{"formula": "Sn3HfSe6S2", "case": "two-dimensional crystal", "xc": "DFT-r2SCAN", "CBM depth below vacuum [eV]": 5.78}
{"formula": "HfZrO4", "case": "sheet, +2% uniaxial strain in its plane, at right angles to a shortest lattice vector, other dimensions held", "xc": "DFT-PBEsol", "CBM depth below vacuum [eV]": 3.39}
{"formula": "BiAs5Se2Te7", "case": "sheet", "xc": "DFT-HSE06", "CBM depth below vacuum [eV]": 4.42}
{"formula": "Sb2SeTe2", "case": "two-dimensional crystal, +1.5% uniaxial strain along the shortest lattice vector, other dimensions fixed", "xc": "WC", "remark": "doubtful", "CBM depth below vacuum [eV]": 4.19}
{"formula": "InSbSeTe2", "case": "two-dimensional crystal", "xc": "HSE03", "remark": "doubtful: the step to a band edge, which was taken from another method's bands, may not hold here", "CBM depth below vacuum [eV]": 4.24}
{"formula": "WSSe", "case": "two-dimensional crystal", "xc": "WC", "remark": "doubtful", "CBM depth below vacuum [eV]": 3.17}
{"formula": "WS2 (tungsten disulphide)", "case": "two-dimensional crystal", "xc": "DFT (LDA)", "CBM depth below vacuum [eV]": 3.95}
{"formula": "BiSnSbSe4", "case": "two-dimensional crystal", "xc": "DFT-PBE", "remark": "doubtful", "CBM depth below vacuum [eV]": 4.98}
{"formula": "Zn2In2O5", "case": "sheet", "xc": "DFT-PBEsol", "CBM depth below vacuum [eV]": 6.61}
{"formula": "InSe (indium monoselenide)", "case": "two-dimensional crystal", "xc": "DFT-r2SCAN", "CBM depth below vacuum [eV]": 4.14}
{"formula": "YI3 (yttrium(III) iodide)", "case": "two-dimensional crystal, lattice fixed to that of SbI3", "xc": "DFT (LDA)", "CBM depth below vacuum [eV]": 3.94}
{"formula": "CrPSe4", "case": "sheet", "xc": "DFT-HSE06", "CBM depth below vacuum [eV]": 4.82}